First-principles data

## gaseous IF⁺, doublet, cation of: iodine monofluoride
ωB97X-D3(BJ) results
Hirshfeld atomic charge of I: 1.02 e
Hirshfeld atomic charge of F: -0.02 e
Hirshfeld spin population on the I atom: 0.89
Hirshfeld spin population on the F atom: 0.11

## gaseous ICl3⁻, doublet, anion of: iodine trichloride
ωB97X-D3(BJ) results
Hirshfeld atomic charge of I: 0.19 e
least positive Hirshfeld partial charge among the chlorine atoms: -0.40 e
most positive chlorine Hirshfeld atomic charge: -0.39 e
Hirshfeld spin population on the I atom: 0.46
minimum Cl atomic spin population (Hirshfeld): 0.02
highest Cl Hirshfeld spin population: 0.49

## gaseous IF3, name: iodine trifluoride
ωB97X-D3(BJ) results
Hirshfeld atomic charge of I: 0.67 e
least positive Hirshfeld partial charge among the fluorine atoms: -0.26 e
most positive fluorine Hirshfeld atomic charge: -0.15 e

## gaseous IF6⁻, singlet, anion of: iodine hexafluoride
ωB97X-D3(BJ) results
Hirshfeld atomic charge of I: 0.89 e
least positive Hirshfeld partial charge among the fluorine atoms: -0.39 e
most positive fluorine Hirshfeld atomic charge: -0.24 e

## gaseous C6H5I⁺, doublet, cation of: iodobenzene
ωB97X-D3(BJ) results
Hirshfeld atomic charge of I: 0.44 e
stockholder (Hirshfeld) charge on the C atom that carries no H: 0.00 e
least positive Hirshfeld partial charge among the CH groups: 0.09 e
highest Hirshfeld charge on any CH group: 0.17 e
Hirshfeld spin population on the I atom: 0.42
spin population from Hirshfeld analysis on the carbon atom carrying no hydrogen: 0.17

## gaseous IF3⁻, doublet, anion of: iodine trifluoride
ωB97X-D3(BJ) results
Hirshfeld atomic charge of I: 0.21 e
least positive Hirshfeld partial charge among the fluorine atoms: -0.44 e
most positive fluorine Hirshfeld atomic charge: -0.39 e
Hirshfeld spin population on the I atom: 0.60
minimum F atomic spin population (Hirshfeld): 0.04
highest F Hirshfeld spin population: 0.33

## gaseous IF, name: iodine monofluoride
ωB97X-D3(BJ) results
Hirshfeld atomic charge of I: 0.19 e
Hirshfeld atomic charge of F: -0.19 e

## gaseous HI, name: hydrogen iodide
ωB97X-D3(BJ) results
Hirshfeld atomic charge of I: -0.07 e
Hirshfeld atomic charge of H: 0.07 e